Computed values

r2SCAN+SOC run on FrCrSe2 in R3m, (11-20) surface, 7.7 Å film finished: largest spin moment on one atom = 3.353 μB, largest orbital moment on one atom, in size = 0.011 μB
r²SCAN run on U2SiGeO8 in I-4 finished: largest spin moment on one atom = 1.986 μB
optPBE-vdW run on ZnS in P3m1, Ir substituting for Zn (site 5 of 8), 1 in 24 (remark: doubtful: differences from other cells or methods may come from unequal k-meshes, smearings or other settings) finished: largest spin moment on one atom = 1.656 μB
r²SCAN run on VSe in Cmcm finished: largest spin moment on one atom = 2.481 μB